First-principles data

compound & functional & shortest distance to an Nb atom at the most stable adsorption site [angstrom] & height h at the preferred adsorption site, above the top atom of the clean surface [angstrom] & Bader charge q in the most favorable site [e] & abs(m_s) of the adatom from Hirshfeld partitioning, lowest-energy adsorption site [μ_B] \\
\hline
Pd monomer on Nb(110) & r2SCAN+rVV10 & 2.57 & 1.94 & -0.78 & 0.00 \\